Calculated properties

crystal; symmetry; system; functional; remark; result
amorphous Hf2Si2O5N2; -; reaction Si-O + H2 → Si-H + H-O of one molecule with one Si-O bond, at one 1.66 Å bond picked as typical, with the attacked Si bonded to 2 O and 2 N, and the leaving O to 1 Si and 2 Hf at angles of 92° and 97° to the bond; transition-state theory on r²SCAN+rVV10; "not checked against measurements; a learned potential made the glass; other bonds change too; the highest of 2 saddles; no tunnelling or back reaction"; "log10 of the frequency factor in s⁻¹ at 25 °C, zero-point term included 12.6; log10 of the frequency factor in s⁻¹ at 400 °C, zero-point term included 12.4; log10 of the frequency factor in s⁻¹ at 900 °C, zero-point term included 12.3"
NH₃-facilitated water attack on cluster-modeled SiGe (GeH₂(OH)-SiH₃) with Ge-Si bond rupture in an aqueous medium; -; adduct-free direct pathway, 1 M etchant, 3 added explicit waters; ωB97M-V/SMD//B3LYP-D4; "this method missed its lab check; the change with temperature is unreliable; ωB97M-V's barriers for Ge and SiGe are far above those from measured etch rates"; "maximum Gibbs energy rise from the reactants or any minimum to a later transition state at 80 °C 134.9 kJ/mol; log10 of the pseudo-first-order Eyring rate constant per bond in s⁻¹ at 80 °C and 1 mol/L etchant -7.1"
heavily sulfur-doped BP (F-43m, 2.7×10²¹ dopant atoms/cm³ on 6.25% of the phosphorus sites); -; neutral dopants arranged periodically, fixed undoped r2SCAN cell, without spin-orbit interaction; TASK on r²SCAN geometries; the same calculation in HSE06 missed its lab check; "Fermi level relative to the valence band maximum 1.966 eV; electron Drude effective mass 0.427 m0; unscreened plasma frequency 2.94 eV"
hafnon (hafnium(IV) silicate); -; hafnium-site titanium paired with hafnium-site yttrium, charge state 0, total spin 1/2, approximate point group C1; PBEsol on HSE06 geometries; -; "spin population summed over all Hf atoms 0.00 electrons; spin population summed over all O atoms 1.02 electrons; spin population summed over all Si atoms -0.01 electrons; spin population summed over all Ti atoms -0.02 electrons; spin population summed over all Y atoms 0.00 electrons"
transition state for hydrolytic cleavage of the Zr-O bond of the Zr(OH)₃-OZr(OH)₃ cluster of ZrO₂ under acid attack by H₃O⁺ in water; -; "4 further explicit waters, etchant at 1 mol/L, hydrolysis; at this point: Zr-O breaks"; ωB97M-V/SMD//B3LYP-D4; -; "WBI(Zr–O_leaving) 0.06; IAO partial charge of the central Zr 1.80 e; intrinsic atomic orbital (IAO) charge of the departing oxygen -0.80 e"
HfC (hafnium(IV) carbide); Fm3̄m; aluminum at an interstitial site; r²SCAN; not checked against measurements; E_sol(Al) vs. bulk Al 6.26 eV
the reaction Sc(acac)3(g) + SiH2I2(g) → ScSi(s) + 9/2 C2H2(g) + 6 CO(g) + 7 H2(g) + 2 I(g); -; acac: acetylacetonate; RPBE//rev-vdW-DF2; this method missed its lab check, putting depositions too far uphill; "ΔEel for the reaction 25.36 eV; free energy of reaction, ΔGr, at 200 °C and a partial pressure of 1 bar for each gas 11.43 eV; free energy of reaction, ΔGr, at 300 °C and a partial pressure of 1 bar for each gas 8.97 eV; free energy of reaction, ΔGr, at 400 °C and a partial pressure of 1 bar for each gas 6.51 eV"
Ag on W's site in amorphous W39Si23N38; -; mean over sites; PBEsol on r²SCAN geometries; "not checked against measurements; a learned potential made the glass; only 1 site gave a value; sites were chosen for an easy hop of the host's atom"; "attractive interaction energy with a neighbouring W vacancy (negative if repulsive) 1.20 eV; excess activation energy of vacancy-mediated hopping over W's own (hop barrier difference less vacancy binding) -1.62 eV"
monolayer SnS2 on a polar monolayer of CuBiP2S6; -; √3×√3 on 1×1 cells, rotated by 30°, the polar layer strained to fit, as the polar layer's dipole switches from away from SnS2 to toward it; r²SCAN+rVV10; not checked against measurements; "area-normalized energy change -1.55 meV Å⁻²; change in the electric potential rise from the lower to the upper vacuum region 0.632 V; valence-band offset shift Δ[Ev(SnS₂) − Ev(polar layer)] -0.336 eV; shift of the SnS₂ conduction band minimum relative to that of the polar layer -0.366 eV; change in the average electrostatic potential at the SnS₂ atoms relative to that at the polar-layer atoms 0.358 V"
m-zirconium(IV) oxide; -; zirconium-site technetium, charge -3, spin 1, about C1 symmetry, nucleus: Tc with 4 O at 1.98 to 2.13 Å and 2 Zr at 2.71 to 2.75 Å, part of the defect and with the most spin; HSE; "transition-metal guests' couplings missed their lab check; this charge is never the stable one; the ground state is unsure; the orbital term is left out, and may be large"; "smallest-magnitude principal value of the ⁹⁹Tc hyperfine tensor -172 MHz; ⁹⁹Tc principal hyperfine coupling constant of intermediate magnitude -360 MHz; ⁹⁹Tc hyperfine A-tensor eigenvalue with the largest absolute value -383 MHz; core-polarisation contribution to the ⁹⁹Tc Fermi contact term -81.1 MHz"
otherwise H-covered Si(110); -; band of the bend of GeH bonded to three Si (2 modes per cell) at the reacting site before the step Cl* + H* → HCl(g) (at two top atoms that face each other across a trough (Ge-Cl and Ge-H)), 1.3 nm² cell; GGA-PBEsol; -; intensity-weighted mean harmonic frequency 548 1/cm
a single Mn adatom at a close-packed step of Rh(100); -; -; r²SCAN+rVV10; "the program warned about an electronic state; the slab's magnetism may be an artefact"; energy at the lower step edge relative to the terrace -0.423 eV
diamond (carbon); -; tin substitutional paired with a carbon self-interstitial, ground-state structure at each charge state q; HSE; "depends on the cell's size; the spin is unsure"; "formation energy relative to the unstrained crystal at -1.5% hydrostatic volume strain, defect charge 0 1186 meV; formation energy relative to the unstrained crystal at +1.5% hydrostatic volume strain, defect charge 0 -1156 meV; E_f(ε) − E_f(0) for charge state q = 0, biaxial strain ε = -2% in the (001) plane, most favorable orientation 2005 meV; E_f(ε) − E_f(0) for charge state q = 0, biaxial strain ε = +2% in the (001) plane, most favorable orientation -3102 meV; formation energy at -1% strain under [110] uniaxial stress relative to the unstrained crystal, charge state 0, energetically most favourable orientation 456 meV; formation energy at +1% strain under [110] uniaxial stress relative to the unstrained crystal, charge state 0, energetically most favourable orientation -848 meV"
rock salt GaN with Li on 16.7% of the cation sites and Nb on 16.7% of the cation sites; -; stress-free, one quasi-random Ga32Li8Nb8N48 cell; GGA-PBEsol; the same calculation in r2SCAN+rVV10 missed its lab check; energy relative to the wurtzite phase 260.7 meV per formula unit
Mo(CH3NCH2)(N(CH3)2) adsorbed on Si-terminated Mo3Si(110) precovered with 14.8 Si per nm²; -; 1.35 nm² cell; rev-vdW-DF2; "the surface itself rearranges; the layer has a lower arrangement that the search missed"; "shortest Mo–Si bond length between adsorbate and surface 2.40 angstrom; shortest molybdenum-molybdenum bond from adsorbate to surface 3.29 angstrom; shortest C–Si bond length between adsorbate and surface 1.93 angstrom; shortest N–Si bond length between adsorbate and surface 1.84 angstrom; longest intra-adsorbate Mo-N bond length 2.54 angstrom; longest intra-adsorbate C-N bond length 1.49 angstrom"
BPSG oxide with atomic ratios B/Si = 3/14 and P/Si = 2/14 (simulation cell Si₂₈B₆P₄O₇₅); -; reaction Si-O + HBr → Si-Br + H-O of one molecule with one Si-O bond, attack at Si in 4-fold O coordination, leaving O attached to 1 B and 1 Si with a bond angle of 123°, at one 1.62 Å bond selected for a low-energy TS; rev-vdW-DF2 on r²SCAN+rVV10 geometries; "the same calculation in r2SCAN+rVV10 missed its lab check on reaction energies; the glass is a bond-switching model; other bonds change too"; reaction energy relative to the gas-phase molecule and the pristine glass (negative = exothermic) 0.62 eV